ZrTi2CuN (P4/mmm) was studied in vdW-DF3-opt2, where its mean density of states in a window of roughly ±0.4 eV centred on EF equals 0.785 states/eV per atom.

Within r2SCAN, ordered ThSi0.5Ge0.5Se (Immm, no. 71) is found to have a mean density of states in a window of roughly ±0.4 eV centred on EF of 0.185 states/eV per atom and a highest phonon frequency at q = 0 for the cell used in the calculation of 299.7 cm-1.

Within PBEsol, monoclinic wolframite-type CuO4W (under biaxial strain of +3% in the (010) plane, other dimensions fixed) (remark: not the ground state; doubtful: two programs disagree under PBEsol) is found to have a mean density of states in a window of roughly ±0.4 eV centred on EF of 0.300 states/eV per atom, a spin polarisation near the Fermi level of -32.77 %, an energy difference ΔE with respect to the unstrained lattice of 15.89 meV/atom and a mean in-plane stress σ∥ (positive = tensile) of 7.443 GPa.

AgCuGa2Zr8 (P422, no. 89) was studied in HSE06, where its mean density of states in a window of roughly ±0.4 eV centred on EF equals 0.754 states/eV per atom, its highest phonon frequency at q = 0 for the cell used in the calculation equals 284.8 cm-1 and its mixing energy relative to Zr4CuGa and Zr4AgGa in the I422 structure equals 1.224 meV/atom.

Within PBEsol, LaZn2 (P6/mmm, no. 191) is found to have a mean density of states in a window of roughly ±0.4 eV centred on EF of 0.814 states/eV per atom and a highest phonon frequency at q = 0 for the cell used in the calculation of 175.3 cm-1.

Within optB88-vdW, NbRu3Ta (Cmcm, no. 63) is found to have a mean density of states in a window of roughly ±0.4 eV centred on EF of 0.752 states/eV per atom.

Within PBEsol+U, ThCr2Si2-type GdIr2Si2 is found to have a mean density of states in a window of roughly ±0.4 eV centred on EF of 0.338 states/eV per atom and a largest atomic spin magnetic moment of 6.927 μB.

Within PBEsol, Cd2GeSiSr (Fmm2, no. 42) is found to have a mean density of states in a window of roughly ±0.4 eV centred on EF of 0.354 states/eV per atom and a highest phonon frequency at q = 0 for the cell used in the calculation of 321.6 cm-1.

Hf4ScTi (Amm2, no. 38) was studied in AM05, where its mean density of states in a window of roughly ±0.4 eV centred on EF equals 0.966 states/eV per atom.

Within r2SCAN, Ga3Hf2N3Zr4 (P1, no. 1) is found to have a mean density of states in a window of roughly ±0.4 eV centred on EF of 0.354 states/eV per atom, a highest phonon frequency at q = 0 for the cell used in the calculation of 535.5 cm-1 and a mixing energy relative to Hf2GaN and Zr2GaN in the R3m structure of -1.169 meV/atom.

ZrSn3Te8 (P2/m) was studied in rVV10, where its mean density of states in a window of roughly ±0.4 eV centred on EF equals 0.735 states/eV per atom, its VRH shear modulus G equals 8.05 GPa, its Young's modulus E in the Hill approximation equals 22.30 GPa, its highest phonon frequency at q = 0 for the cell used in the calculation equals 172.1 cm-1 and its Poisson's ratio νH in the Hill approximation equals 0.385.

C3MoNbTi (C2, no. 5) was studied in PBEsol (remark: doubtful: it relaxed to a cell whose proportions differ from the given one's by over 8%), where its mean density of states in a window of roughly ±0.4 eV centred on EF equals 0.396 states/eV per atom and its highest phonon frequency at q = 0 for the cell used in the calculation equals 702.1 cm-1.

FePt4Ru3 (I4/mmm, no. 139) was studied in HSE06 (remark: not the ground state), where its mean density of states in a window of roughly ±0.4 eV centred on EF equals 0.598 states/eV per atom, its spin polarisation near the Fermi level equals 18.14 % and its largest atomic spin magnetic moment equals 3.711 μB.

Within MS-B86bl, AgY6Zn (I4/mmm, no. 139) is found to have a mean density of states in a window of roughly ±0.4 eV centred on EF of 1.340 states/eV per atom and a mixing energy relative to Y3Zn and Y3Ag in the P4/mmm structure of 1.426 meV/atom.

NTiZr2 (Immm, no. 71) was studied in PBEsol, where its mean density of states in a window of roughly ±0.4 eV centred on EF equals 0.752 states/eV per atom and its highest phonon frequency at q = 0 for the cell used in the calculation equals 642.7 cm-1.

La2BiO2 (I4/mmm) was studied in r2SCAN+D3(BJ), where its mean density of states in a window of roughly ±0.4 eV centred on EF equals 0.158 states/eV per atom.

HfAuZn2 (Immm) was studied in WC, where its mean density of states in a window of roughly ±0.4 eV centred on EF equals 0.470 states/eV per atom.

Within TPSS, CGe2Pb5 (I-42m, no. 121) is found to have a mean density of states in a window of roughly ±0.4 eV centred on EF of 0.274 states/eV per atom.

Within r2SCAN-L, Sn2Ta (I4/mcm, no. 140) is found to have a mean density of states in a window of roughly ±0.4 eV centred on EF of 0.562 states/eV per atom.

Within rVV10, Pt3SSe4Te (P1, no. 1) is found to have a mean density of states in a window of roughly ±0.4 eV centred on EF of 0.297 states/eV per atom, a VRH shear modulus G of 30.68 GPa, a Young's modulus E in the Hill approximation of 77.29 GPa, a highest phonon frequency at q = 0 for the cell used in the calculation of 261.9 cm-1, a mixing energy relative to Pt3SSe5 and Pt3STe5 in the R3 structure of 5.998 meV/atom and a Poisson's ratio νH in the Hill approximation of 0.260.

Within r2SCAN+SOC, Au3BiSb2Sn6 (C2/m, no. 12) (+1.5% [001] uniaxial strain, lateral dimensions fixed) is found to have a mean density of states in a window of roughly ±0.4 eV centred on EF of 0.442 states/eV per atom.

MoRhRuSi (I4/mmm, no. 139) was studied in LDA, where its mean density of states in a window of roughly ±0.4 eV centred on EF equals 0.439 states/eV per atom.

Nb3Pd (Pm-3n, no. 223) was studied in optPBE-vdW, where its mean density of states in a window of roughly ±0.4 eV centred on EF equals 1.174 states/eV per atom.

Within PBEsol, AuCa2Mg (Cmmm, no. 65) is found to have a mean density of states in a window of roughly ±0.4 eV centred on EF of 0.708 states/eV per atom.

HfO4Ta2 (I41/amd, no. 141) was studied in PBEsol (remark: doubtful), where its mean density of states in a window of roughly ±0.4 eV centred on EF equals 0.340 states/eV per atom.

Within PBEsol, GeY (P21/m, no. 11) is found to have a mean density of states in a window of roughly ±0.4 eV centred on EF of 0.511 states/eV per atom and a highest phonon frequency at q = 0 for the cell used in the calculation of 213.9 cm-1.

Within vdW-DF2, LaPt4Sr (C2/m, no. 12) is found to have a mean density of states in a window of roughly ±0.4 eV centred on EF of 0.607 states/eV per atom.

B4NbV (Pmma, no. 51) (superlattice with a 2 + 2 repeat) was studied in LDA (VWN), where its mean density of states in a window of roughly ±0.4 eV centred on EF equals 0.439 states/eV per atom.

B2TaW (C2, no. 5) was studied in PBEsol, where its mean density of states in a window of roughly ±0.4 eV centred on EF equals 0.326 states/eV per atom and its highest phonon frequency at q = 0 for the cell used in the calculation equals 681.2 cm-1.

Within WC, CoMnNiPt (P-1, no. 2) is found to have a mean density of states in a window of roughly ±0.4 eV centred on EF of 1.276 states/eV per atom, a spin polarisation near the Fermi level of -18.34 % and a largest atomic spin magnetic moment of 3.390 μB.

ordered MnCoHf0.5Zr0.5Si2 (C222, no. 21) was studied in PBEsol, where its mean density of states in a window of roughly ±0.4 eV centred on EF equals 0.917 states/eV per atom, its VRH shear modulus G equals 85.88 GPa, its Young's modulus E in the Hill approximation equals 224.8 GPa, its highest phonon frequency at q = 0 for the cell used in the calculation equals 495.6 cm-1, its Poisson's ratio νH in the Hill approximation equals 0.309 and its aggregate compressional wave velocity VP equals 6.428 km s⁻¹.

Within HSE06, ordered Zr1.5Ti0.5Pd (Amm2, no. 38) is found to have a mean density of states in a window of roughly ±0.4 eV centred on EF of 0.553 states/eV per atom, a VRH shear modulus G of 51.45 GPa, a Young's modulus E in the Hill approximation of 136.8 GPa, a highest phonon frequency at q = 0 for the cell used in the calculation of 252.1 cm-1, a mixing energy relative to Zr2Pd and Ti2Pd in the I4/mmm structure of 30.61 meV/atom and a Poisson's ratio νH in the Hill approximation of 0.329.